Computed values

With ωB97M-V//ωB97X-D3(BJ), we obtain for gaseous Mo(CO)(CNMe) (name: carbonyl(methyl isocyanide)molybdenum) a Mo 5s share of the extra electron's orbital in the relaxed anion of 56 %, a Mo 4d share of the extra electron's orbital in the relaxed anion of 34 %, a share of the extra electron's orbital in the relaxed anion that lies outside the free atoms' occupied shells of 7 % and a root-mean-square radius of the extra electron's orbital in the relaxed anion of 2.1 Å. Calculations on C on Si's site in zinc-blende GeSi (space group F-43m) (ordered model, neutral, 1e20 defects/cm³) with PBEsol (partly with r²SCAN force constants) + T-matrix and Boltzmann transport (remark: the same calculation in r2SCAN missed its lab check; the real, disordered material conducts heat much less well) yield a mean phonon-defect scattering rate from the mass change alone (0.5 THz) of 0.00058 ns⁻¹, a mean phonon-defect scattering rate from the mass change alone (1 THz) of 0.0098 ns⁻¹, a mean phonon-defect scattering rate from the mass change alone (1.5 THz) of 0.056 ns⁻¹, a mean phonon-defect scattering rate from the mass change alone (2 THz) of 0.27 ns⁻¹, a mean phonon-defect scattering rate from the mass change alone (3 THz) of 3.2 ns⁻¹ and a mean phonon-defect scattering rate from the mass change alone (4 THz) of 3.2 ns⁻¹.